First-principles data

NiNb2S4 [Pnnm] by r2SCAN meta-GGA -> shear modulus 69.9 GPa, Young's modulus 172 GPa, Poisson ratio 0.23, density 5.32 g/cm³, hydrostatic bulk modulus 104 GPa, universal anisotropy index 0.14
Ga10FeLa2 [I4/mmm] by r2SCAN meta-GGA -> mean Bader basin volume (La) 23.1 Å³, mean Bader basin volume (Fe) 14.4 Å³, mean Bader basin volume (Ga) 19.0 Å³